Np2Pt2Sn (space group P4/mbm); DFT (LDA); formation energy: -0.22 eV per atom
CO₂ (space group R-3m), at p = 0.5 GPa; HSE06+D3; onset of strong absorption (10 per μm): 9.973 eV; reflectance at 589 nm: 3.515 %; refractive index at 589 nm: 1.462; extinction coefficient at 589 nm: 0.000; refractive index at 193 nm: 1.581; extinction coefficient at 193 nm: 0.000; vs measured: CO2 (cubic) at ambient pressure: refractive index = 1.4 (at 589 nm, solid CO2)
Nb4Co3PtSi8 (space group I-42m); DFT-r2SCAN; volume: 14.1 Å³ per atom
Fe9Al2Ga (space group C2/m), Immm order; DFT-HSE06 (remark: doubtful: the cells may be in different spin or electronic states, so their differences needn't come from the stated change); magnetic moment: 2.02 μB per atom
CsBe₄Bi₃ (space group P4/mmm); SevenNet-0 (machine-learned potential); formation energy: 0.26 eV per atom
MgCdZn₄O₆ (space group Cm); DFT-PBEsol; computed smallest direct gap: 0.741 eV
LaCoNiGa₅ (space group C2/m); DFT-HSE06; computed band gap: 0.00 eV
KH₂OCl (space group Pmma); DFT-r2SCAN; shear modulus (Hill average): 6.14 GPa; Young's modulus (Hill average): 16.55 GPa; Poisson's ratio (Hill average): 0.347; longitudinal speed of sound in a polycrystal: 3.964 km/s; transverse speed of sound in a polycrystal: 1.918 km/s
K₂InBr₄Cl (space group I4mm); DFT-r2SCAN; electron effective mass: 0.52 electron masses
IrPtAg3Al5 (space group P4mm); r2SCAN+rVV10 (remark: doubtful: it includes the strain energy of another functional's geometry); formation energy: -0.39 eV per atom
Zr₂Co₆B (space group Fm-3m); DFT-PBEsol; lattice constant a: 7.467 Å; density: 8.725 g/cm³; mean distance to the nearest neighbour: 2.105 Å
Pb5S2SeTe2 (space group I4mm), +1.6% biaxial strain in the (110) plane; DFT-r2SCAN; lattice constant a: 4.447 Å; lattice constant c: 32.48 Å; density: 7.418 g/cm³; mean distance to the nearest neighbour: 2.934 Å; shortest distance from Se to its first shell of neighbours: 2.853 Å; longest distance from Se to its first shell of neighbours: 3.178 Å
YTiTa₂O₈ (space group P2); DFT-PBEsol; computed band gap: 0.00 eV
BaAgAlF₆ (space group P312), at p = 1.5 GPa; DFT-PBEsol; volume: 15.8 Å³ per atom
ordered Ta₀.₅Nb₀.₅NiSi (space group Pmn2₁), at p = 4 GPa; HISS; computed band gap: 0.00 eV
C₆H₂Ga₂Cl₂O₄ (space group P-1), uniaxial ε_[100] = +1.6%, ε⊥ = 0; rVV10; energy relative to the unstrained cell: 0.452 meV/atom; uniaxial stress, positive in tension: 0.683 GPa
Li₂ThBi₂ (space group P-3m1), at p = 1 GPa; DFT-HSE06; lattice constant a: 4.597 Å; lattice constant c: 7.516 Å; density: 8.013 g/cm³; mean distance to the nearest neighbour: 2.906 Å; shortest distance from Li to its first shell of neighbours: 2.825 Å; longest distance from Li to its first shell of neighbours: 3.269 Å
BaFeIrO₆ (space group P312), at p = 1.5 GPa; DFT-r2SCAN (remark: doubtful); magnetic moment: 0.11 μB per atom
TeI₄ (space group I4₁/amd), biaxial ε∥ = +1.2%, (001) plane; HSE06+D3 (remark: doubtful: the step to a band edge, which was taken from another method's bands, may not hold here); computed smallest direct gap: 2.600 eV
CrMn₂I₆ (space group C2/m), biaxial ε∥ = -0.5%, (001) plane; BEEF-vdW; magnetic moment: 1.56 μB per atom
Y2NiAl4Ge2 (space group I4/mmm); optPBE-vdW; formation energy: -0.65 eV per atom
Rb₂NbBr₄I₂ (space group I4/mmm); SOGGA; formation energy: -1.31 eV per atom
TiTaCo₆ (space group Fm-3m); vdW-DF2; bulk modulus: 198 GPa
ordered MgS₀.₈Te₀.₂ (space group I-4); DFT-PBEsol; electron effective mass: 0.23 electron masses